ZrRuPdGa in I-4m2, neutral V_Zr defect, 32-atom simulation cell, with respect to the elemental phases by DFT-HSE06 (remark: doubtful: it includes the strain energy of another functional's geometry) -> formation energy 3.9 eV
YRuGa5 in P4/mmm, neutral Ru_Y defect, 28-atom simulation cell, with respect to the elemental phases by DFT-PBEsol -> formation energy 4.3 eV
Ti2NbSn in Fm-3m, neutral V_Ti defect, 32-atom simulation cell, with respect to the elemental phases by DFT-r2SCAN -> formation energy 2.0 eV
Rb2WClBr5 in I4mm, neutral W vacancy, 36-atom cell, from the pure elements by DFT-PBEsol (remark: doubtful: a missing or small moment may come from starting with too little spin, or none) -> formation energy 1.9 eV
Pd5Ag2Te in I4mm, neutral Ag vacancy, 32-atom cell, from the pure elements by DFT-PBEsol -> formation energy 1.1 eV
Cd4SSe3 in Pm, neutral Se vacancy (site 2 of 6), 32-atom cell, from the pure elements by DFT-PBEsol -> formation energy 2.6 eV
Sn5Ge6C in Cm, neutral C_i defect, 36-atom simulation cell, with respect to the elemental phases by BEEF-vdW (remark: doubtful: it includes the strain energy of another functional's geometry) -> formation energy 1.4 eV
Cd5HgS4Se2 in P3m1, neutral V_S defect (site 4 of 4), 36-atom simulation cell, with respect to the elemental phases by PET-OMat-S (machine-learned potential) -> formation energy 2.7 eV
SnSi5C4Ge2 in Pmm2, neutral Ge_Sn defect, 48-atom simulation cell, with respect to the elemental phases by SevenNet-0 (machine-learned potential) (remark: doubtful: it relaxed to a cell whose proportions differ from the given one's by over 8%) -> formation energy -1.0 eV
In6GaN7 in Imm2, neutral Ga_i defect, 28-atom simulation cell, with respect to the elemental phases by r2SCAN+D3(BJ)-ATM -> formation energy 4.4 eV
AgSn2TeSe3 in R-3m, neutral Sn_Te defect, 28-atom simulation cell, with respect to the elemental phases by DFT-HSE06 (remark: doubtful: it includes the strain energy of another functional's geometry) -> formation energy 0.6 eV
Y3ZrIr8 in Cm, neutral V_Ir defect (site 2 of 4), 36-atom simulation cell, with respect to the elemental phases by DFT-r2SCAN -> formation energy 2.4 eV
Ti2PtNiSi2 in R3m, neutral V_Si defect (4-fold site), 24-atom simulation cell, with respect to the elemental phases by DFT-PBEsol -> formation energy 4.1 eV
SnGeTe2 in C2, neutral V_Ge defect (site 2 of 3), 36-atom simulation cell, with respect to the elemental phases by DFT-HSE06 (remark: doubtful: it includes the strain energy of another functional's geometry) -> formation energy 0.5 eV
TiRuZn in I4mm, neutral Zn vacancy, 27-atom cell, from the pure elements by DFT-PBEsol -> formation energy 2.3 eV
CaAg2Ge2 in I4/mmm, neutral Ag vacancy, 25-atom cell, from the pure elements by AM05 (remark: doubtful: it includes the strain energy of another functional's geometry) -> formation energy 1.0 eV
SnGe in R3m, neutral Ge_i defect, 32-atom cell, Sn-rich growth conditions by PET-MAD-S 1.6 (machine-learned potential) -> formation energy 2.9 eV
TaNb2MoCo8 in Cm, neutral Co vacancy (site 1 of 4), 36-atom cell, from the pure elements by DFT-PBEsol -> formation energy 2.0 eV
TaNb3W2C3 in P3m1, neutral Ta_W defect (site 1 of 2), 36-atom simulation cell, with respect to the elemental phases by DFT-PBEsol -> formation energy -0.8 eV
Ga3AlP3As in Pm, neutral V_P defect (next to 4 Ga), 32-atom simulation cell, with respect to the elemental phases by DFT-r2SCAN -> formation energy 3.7 eV
Sr2TaO4 in I4/mmm, neutral V_O defect (next to 2 Ta), 35-atom simulation cell, with respect to the elemental phases by N12 (remark: doubtful: it includes the strain energy of another functional's geometry) -> formation energy 5.3 eV
BaSrSiO4 in P21/m, neutral Sr_i defect, 56-atom simulation cell, with respect to the elemental phases by DFT-r2SCAN -> formation energy 5.1 eV
GeSiC in P1, neutral Ge vacancy (site 1 of 4), 48-atom cell, from the pure elements by DFT-PBEsol -> formation energy -0.5 eV
TaW3S7Se in Cm, neutral V_S defect (site 2 of 7), 24-atom simulation cell, with respect to the elemental phases by DFT-r2SCAN (remark: doubtful: it includes the strain energy of another functional's geometry) -> formation energy 3.5 eV
MoPt2Ag in P4/mmm, neutral Ag_Mo defect, 32-atom simulation cell, with respect to the elemental phases by SevenNet-0 (machine-learned potential) -> formation energy 1.5 eV
ScTl2BiS4 in P2/m, neutral H interstitial, 32-atom cell, from the pure elements by DFT-PBEsol -> formation energy 1.4 eV
TiPt5P in P4/mmm, neutral Ti vacancy, 28-atom cell, from the pure elements by BEEF-vdW (remark: doubtful: it includes the strain energy of another functional's geometry) -> formation energy 2.0 eV
SrTe2 in Pnma, neutral V_Sr defect, 24-atom cell, Sr-rich growth conditions by SevenNet-l3i5 (machine-learned potential) -> formation energy 3.7 eV
YPo in Fm-3m, neutral Y vacancy, 32-atom cell, Y-rich by vdW-DF2 (remark: doubtful: it includes the strain energy of another functional's geometry) -> formation energy -1.1 eV
Sc3Si5 in P1, neutral V_Sc defect (10-fold site), 32-atom cell, Si-rich growth conditions by MACE-MPA-0 (machine-learned potential) -> formation energy 1.6 eV
GaAlSeS in P3m1, neutral V_S defect, 36-atom simulation cell, with respect to the elemental phases by HSE06+D3(BJ) (remark: doubtful: it includes the strain energy of another functional's geometry) -> formation energy 4.6 eV
In2TeSe, neutral V_In defect (next to 1 In and 3 Te) in a sheet, 36-atom simulation cell, with respect to the elemental phases by PET-MAD-S 1.6 (machine-learned potential) -> formation energy 2.0 eV